Simulation summary

Task: estimate the HSE06 on r2SCAN+rVV10 geometries result for single-layer WS2 on CaC sites between a lower MoS2 layer on AbA sites and an upper MoS2 layer on AcA sites (sites lettered from the bottom, anions in capitals, strained to a common lattice) (remark: not checked against measurements).
Answer: share of the conduction band minimum on layer 2 from the bottom 0.00 % and share of the conduction band minimum on layer 3 from the bottom 100 %